formation of the Cl⁺ fragment ion from gaseous IrCl4⁺ by neutral loss of IrCl3 was studied in ωB97M-V//ωB97X-D3(BJ) (remark: not checked against measurements), where its energy change on dissociation at 0 K equals 5.65 eV. Within ωB97M-V//ωB97X-D3(BJ), the gas-phase dissociation RhCp(PH3)⁻ → RhCp⁻ + PH3 (remark: not checked against measurements) is found to have an energy change on dissociation at 0 K of 1.81 eV. Within ωB97M-V//ωB97X-D3(BJ), the gas-phase dissociation TiCp(OMe)3⁺ → Ti(OMe)3⁺ + Cp (remark: not checked against measurements) is found to have an energy change on dissociation at 0 K of 1.65 eV. Within ωB97M-V//ωB97X-D3(BJ), the gas-phase dissociation AlH2F⁻ → AlH2 + F⁻ (remark: not checked against measurements) is found to have an energy change on dissociation at 0 K of 3.72 eV. Within ωB97M-V//ωB97X-D3(BJ), the gas-phase dissociation GaCl2(OH2)⁻ (in loosely held pieces) → GaCl(OH2) + Cl⁻ (remark: not checked against measurements) is found to have an energy change on dissociation at 0 K of 1.68 eV. the gas-phase dissociation GaF3(C2H4)⁺ (in loosely held pieces) → GaF3⁺ + C2H4 was studied in ωB97M-V//ωB97X-D3(BJ) (remark: not checked against measurements), where its energy change on dissociation at 0 K equals 4.07 eV. the gas-phase dissociation CHCl2I⁻ (in loosely held pieces) → CHClI + Cl⁻ was studied in ωB97M-V//ωB97X-D3(BJ) (remark: not checked against measurements), where its energy change on dissociation at 0 K equals 1.11 eV. Within ωB97M-V//ωB97X-D3(BJ), the gas-phase dissociation Cu(OMe)2⁻ → Cu(OMe)⁻ + OCH3 (remark: not checked against measurements; the double hybrid and the other functionals disagree) is found to have an energy change on dissociation at 0 K of 4.01 eV. Within ωB97M-V//ωB97X-D3(BJ), the gas-phase dissociation Ni(MeCp)F⁺ → Ni(MeCp)⁺ + F (remark: not checked against measurements; spin-contaminated; a ground state's spin is unsure) is found to have an energy change on dissociation at 0 K of 3.58 eV. Within ωB97M-V//ωB97X-D3(BJ), the gas-phase dissociation MnI2⁺ → MnI + I⁺ (remark: not checked against measurements; includes a large, rough spin-orbit shift; spin-contaminated) is found to have an energy change on dissociation at 0 K of 4.10 eV. the separation of the isolated, weakly bound cluster anion NHCl<sub>2</sub>⁻ into NHCl and Cl⁻ was studied in ωB97M-V//ωB97X-D3(BJ) (remark: not checked against measurements), where its energy change on dissociation at 0 K equals 0.70 eV. the gas-phase dissociation CF3OCH3⁺ → CF3OCH2⁺ + H (parent molecule: methyl trifluoromethyl ether) was studied in ωB97M-V//ωB97X-D3(BJ) (remark: not checked against measurements), where its energy change on dissociation at 0 K equals 0.96 eV.